Simulation summary

[r²SCAN+rVV10] film of CuAlS2 (110) (I-42d) on CaTe (100) (Fm-3m): work of separation = 0.48 J m⁻², shortest film–substrate distance = 2.69 Å, interface dipole (ID) = 1.11 eV
[r²SCAN+rVV10] CoAl (110) in contact with zinc blende-structured BN (110) (remark: this method failed its lab check): work of separation = 2.15 J m⁻², W_adh (upper limit 2 × metal surface energy) = 2.15 J m⁻², equilibrium wetting angle θeq = 101 degrees
[r²SCAN+rVV10] film of PtSn2 (111) (Fm-3m) on InSe (0001) (R3m) (remark: this method failed a lab check: work of separation): work of separation = 0.31 J m⁻²
[r²SCAN+rVV10] film of Mo3Si (110) (Pm-3n) on Bi (01-12) (R-3m): work of separation = 2.76 J m⁻², shortest film–substrate distance = 2.88 Å, work function difference (film minus the substrate) = -0.03 eV
[r²SCAN+rVV10] film of LaRh (001) (Cmcm) on PtGeSe (010) (Pca21) (remark: this method failed a lab check: work of separation): work of separation = 1.83 J m⁻²
[r²SCAN+rVV10] P21/m PbTi3O7(001) on I41/a CaMoO4(112): work of separation = 0.88 J m⁻², shortest film–substrate distance = 2.07 Å, interface dipole (ID) = -0.24 eV
[r²SCAN+rVV10] Pm-3m ZrIr3(111) on P3121 Se(10-10) (remark: this method failed a lab check: work of separation): work of separation = 2.94 J m⁻²
[r²SCAN+rVV10] P-1 HfZrO4(001) [baddeleyite (001)] on Pmc21 AlGaN2(100) [wurtzite (11-20)]: work of separation = 3.62 J m⁻², shortest film–substrate distance = 1.78 Å, interface dipole (ID) = 0.48 eV
[r²SCAN+rVV10] Pnma Sb2S3(100) on F-43m BP(110): work of separation = 0.83 J m⁻², shortest film–substrate distance = 1.90 Å, interface dipole (ID) = -0.33 eV
[r²SCAN+rVV10] film of As2Te3 (001) (C2/m) on ZnF2 (100) (P42/mnm): work of separation = 0.23 J m⁻², shortest film–substrate distance = 2.95 Å, interface dipole (ID) = -0.40 eV
[r²SCAN+rVV10] film of V6C5 (0001) (P3112) on SnSe2 (0001) (P-3m1) (remark: this method failed a lab check: work of separation): work of separation = 1.96 J m⁻²
[r²SCAN+rVV10] Os (0001) in contact with W2B (101): work of separation = 5.74 J m⁻², W_adh (upper limit 2 × metal surface energy) = 5.74 J m⁻², equilibrium wetting angle θeq = 55 degrees, interfacial distance = 1.97 Å
[r²SCAN+rVV10] film of ScAs (100) (Fm-3m) on CsICl2 (11-20) (R-3m) (remark: this method failed a lab check: work of separation): work of separation = 0.74 J m⁻²
[r²SCAN+rVV10] film of BaSe (100) (Fm-3m) on AlP (110) (F-43m): work of separation = 0.45 J m⁻², shortest film–substrate distance = 2.51 Å, interface dipole (ID) = -1.48 eV
[r²SCAN+rVV10] film of Ir (110) (Fm-3m) on CoSb3 (110) (Im-3) (remark: this method failed a lab check: work of separation): work of separation = 3.91 J m⁻²
[r²SCAN+rVV10] film of Ca4P2O (001) (I4/mmm) on MgB4 (101) (Pnma): work of separation = 2.01 J m⁻², shortest film–substrate distance = 2.08 Å, interface dipole (ID) = -0.80 eV